intermetallic PtAl₂ (space group Fm3̄m, #225), Rh in solid solution, chemical potentials bounded by the elemental phases or spontaneous vacancy formation, competing compounds not considered by optB86b-vdW on r²SCAN geometries (remark: the same calculation in r2SCAN missed its lab check) -> equilibrium activation energy of diffusion by Al vacancies, from its most stable site (Pt-rich) 2.08 eV, equilibrium activation energy of diffusion by Al vacancies, from its most stable site (Al-rich) 6.71 eV
intermetallic OsAl (space group Pm3̄m, #221), Rh in solid solution, chemical potentials bounded by the elemental phases or spontaneous vacancy formation, competing compounds not considered by r²SCAN (remark: this method missed its lab check; this route is in doubt) -> equilibrium activation energy of diffusion by Al vacancies, from its most stable site (Os-rich) 8.63 eV, equilibrium activation energy of diffusion by Al vacancies, from its most stable site (Al-rich) 11.28 eV
intermetallic Ru₂Al₃ (space group I4/mmm, #139), K in solid solution, chemical potentials bounded by the elemental phases or spontaneous vacancy formation, competing compounds not considered by optB86b-vdW on r²SCAN geometries (remark: the same calculation in r2SCAN missed its lab check; this route is in doubt) -> equilibrium activation energy of diffusion by Al vacancies, from its most stable site (Ru-rich) 2.77 eV, equilibrium activation energy of diffusion by Al vacancies, from its most stable site (Al-rich) 5.52 eV
intermetallic Ni₂Al₃ (space group P3̄m1, #164), Co in solid solution, chemical potentials bounded by the elemental phases or spontaneous vacancy formation, competing compounds not considered by RPBE on r²SCAN geometries (remark: the same calculation in r2SCAN missed its lab check; this route is in doubt) -> equilibrium activation energy of diffusion by Al vacancies, from its most stable site (Ni-rich) 3.04 eV, equilibrium activation energy of diffusion by Al vacancies, from its most stable site (Al-rich) 6.51 eV
RuAl (space group Pm-3m), dissolved Sb, rich limits set by the pure elements or spontaneous vacancies, ignoring other compounds by optB86b-vdW on r²SCAN geometries (remark: the same calculation in r2SCAN missed its lab check; this route is in doubt) -> equilibrium activation energy of diffusion by Al vacancies, from its most stable site (Ru-rich) 5.35 eV, equilibrium activation energy of diffusion by Al vacancies, from its most stable site (Al-rich) 7.33 eV
intermetallic CuAl₂ (space group I4/mcm, #140), Y in solid solution, chemical potentials bounded by the elemental phases or spontaneous vacancy formation, competing compounds not considered by RPBE on r²SCAN geometries (remark: the same calculation in r2SCAN missed its lab check; this route is in doubt) -> equilibrium activation energy of diffusion by Al vacancies, from its most stable site (Cu-rich) 1.64 eV, equilibrium activation energy of diffusion by Al vacancies, from its most stable site (Al-rich) 1.86 eV
intermetallic RhAl (space group Pm3̄m, #221), Zn in solid solution, chemical potentials bounded by the elemental phases or spontaneous vacancy formation, competing compounds not considered by RPBE on r²SCAN geometries (remark: the same calculation in r2SCAN missed its lab check) -> equilibrium activation energy of diffusion by Al vacancies, from its most stable site (Rh-rich) 1.98 eV, equilibrium activation energy of diffusion by Al vacancies, from its most stable site (Al-rich) 3.57 eV
intermetallic Al₃Sc (space group Pm3̄m, #221), Os in solid solution, chemical potentials bounded by the elemental phases or spontaneous vacancy formation, competing compounds not considered by r²SCAN (remark: this method missed its lab check) -> equilibrium activation energy of diffusion by Al vacancies, from its most stable site (Al-rich) 3.86 eV, equilibrium activation energy of diffusion by Al vacancies, from its most stable site (Sc-rich) 3.21 eV
intermetallic TiAl₃ (space group I4/mmm, #139), Y in solid solution, chemical potentials bounded by the elemental phases or spontaneous vacancy formation, competing compounds not considered by optB86b-vdW on r²SCAN geometries (remark: the same calculation in r2SCAN missed its lab check) -> equilibrium activation energy of diffusion by Al vacancies, from its most stable site (Ti-rich) 2.82 eV, equilibrium activation energy of diffusion by Al vacancies, from its most stable site (Al-rich) 5.27 eV